Computed values

Formula	Symmetry	Method	E_form [eV/atom]
GaZr₄N₃	P6₃/mmc	r²SCAN	-1.6
Cu₂GaAlO₄	R-3m	r²SCAN	-1.9
Sn₃GeS₈	P-3m1	r2SCAN+rVV10	-0.4
Sr3BSbN2	Pnma	r2SCAN+rVV10	-1.3
NiIrGe₃	Pnma	r²SCAN	-0.2
Zn₉Se₈Cl₂	P4₂/nmc	r2SCAN+rVV10	-0.9
Mg₂S₂Cl₃	C2	r²SCAN	-1.5
GeSi₁₁C₁₂	P31m	HSE06+D3	-0.3
pararammelsbergite (NiAs₂)	-	r²SCAN	-0.3
Al5As3S3	P21	r2SCAN+rVV10	-0.9
Al(NH₃)PO₄	P3	r2SCAN+D4	-1.9
Sr₃In₄Ga₂As₆	C2/m	r²SCAN	-0.8